Computed values

We ran hybrid DFT (HSE06) on a LiZrRhPb(110) slab (F4̄3m, #216) (11.5 Å film) and found that its calculated bandgap is 0.2 eV. We ran DFT (PBEsol) on Pd₄Mn₅PtNi₄ (Amm2, #38) (remark: not the ground state) and found that its V/N is 13 Å³ per atom. When KLi2Au3P2 (R-3m) is calculated with AM05, the V/N is 21 Å³ per atom. When CaY₂ZrAs₄ (P2/m, #10) is calculated with BEEF-vdW, the electronic density of states near the Fermi level (within about 0.4 eV) is 0.176 states/eV per atom. When a Ti₂GaC(112̄0) slab (R3̄m, #166) (7.6 Å film) is calculated with DFT (LDA), the workfunction is 3.4 eV. When a Ti₆Ni₇(101̄1) slab (R3̄m, #166) (8.1 Å film) is calculated with DFT (r2SCAN), the surface energy γ is 2.5 J m⁻². When Sr₃Pt₄Zn₄ (I4̄2m, #121) is calculated with DFT (r2SCAN), the electronic density of states near the Fermi level (within about 0.4 eV) is 0.333 states/eV per atom. We ran DFT (PBEsol) on a V₂TiO₅(001) slab (Cmcm, #63) (4.9 Å film) and found that its electronic density of states near the Fermi level (within about 0.2 eV) is 0.528 states/eV per atom and its spin polarisation near the Fermi level is 98.34 %. When a CaPd₂In₇(100) slab (I4/mmm, #139) (6.9 Å film) is calculated with PET-OMat-S (machine-learned potential), the surface energy γ is 0.6 J m⁻². We ran DFT (r2SCAN) on a neutral Y-on-Ga antisite in YRuGa (P-6m2) (36-atom cell) and found that its mean outward displacement of first-shell atoms from the defect site is 0.066 Å and its maximum host-atom displacement Δr_max is 0.235 Å. When a cadmium dopant on a bismuth site in mullite-type Bi₂Fe₄O₉ (1 in 4) is calculated with DFT (r2SCAN) (remark: not the ground state), the length of lattice vector a is 7.990 Å, the b-axis lattice constant is 8.386 Å, the c is 6.058 Å, the average distance from the dopant site to its 4 nearest neighbors is 2.229 Å and the change in cell volume per atom is -1.378 %. When the (100) surface of La4Ag3Sn (I4/mmm) (5.4 Å film) is calculated with hybrid DFT (HSE06) (remark: doubtful: it includes the strain energy of another functional's geometry), the surface energy γ is 0.8 J m⁻². When the (11-20) surface of InMnGaF6 (P312) (5.4 Å film) is calculated with hybrid DFT (HSE06), the maximum site-projected spin moment is 4.348 μ_B. We ran DFT (PBEsol) on a HfTa₂NbN₄(112̄0) slab (P3m1, #156) (4.5 Å film) and found that its calculated bandgap is 0.0 eV. We ran DFT (PBEsol) on neutral hydrogen in an interstitial position in BaCuSi (P4/nmm, #129) (24-atom cell, from the pure elements) and found that its defect formation energy is -0.4 eV. When a half-Heusler NbCoGe(110) slab (18.0 Å film) is calculated with DFT (r2SCAN), the surface energy γ is 2.7 J m⁻².